DFT results

Q: What does HISS give for an O dangling bond (backed by one Si) near the interface of SiO2 on Si(001) (model 4) (7.4 Å into the amorphous SiO2 from interface 1) (remark: one site in one model; shallow levels aren't counted)?
A: The stable charge state at the Si VBM is 0.00 e and the stable charge state at the Si CBM is -1 e.